Simulation summary

formula	symmetry	method	result
AgCuTi4	P4/mmm, no. 123	r2SCAN	3d-projected local density of states at the Fermi level per eV per titanium atom 0.57; 3d-projected local density of states at the Fermi level per eV per copper atom 0.076; 4d-projected local density of states at the Fermi level per eV per silver atom 0.043
Ca3N6NpPu2	C2/m, no. 12	r2SCAN	average volume per atom 15.1 Å³/atom